{"formula": "amorphous oxide with a metal composition of In:Ga:Zn = 1:1:4", "case": "O atom (neighbours Zn at 1.93 Å (which has 4 O), Zn at 1.94 Å (4 O), Zn at 1.94 Å (4 O), In at 2.16 Å (6 O)), defect-free, quenched sample 2", "xc": "LAK ΔSCF on r2SCAN geometries", "remark": "not checked against measurements; a learned potential made the glass", "core-electron binding energy shift ΔCEBE of O 1s from the O mean in the defect-free film [eV]": -0.08}
{"formula": "amorphous oxide with a metal composition of In:Ga:Zn = 2:1:1", "case": "O atom (neighbours Ga at 1.83 Å (which has 4 O), Ga at 1.91 Å (5 O), In at 2.07 Å (6 O)), defect-free, quenched sample 6", "xc": "LAK ΔSCF on r2SCAN geometries", "remark": "not checked against measurements; a learned potential made the glass", "core-electron binding energy shift ΔCEBE of O 1s from the O mean in the defect-free film [eV]": 0.47}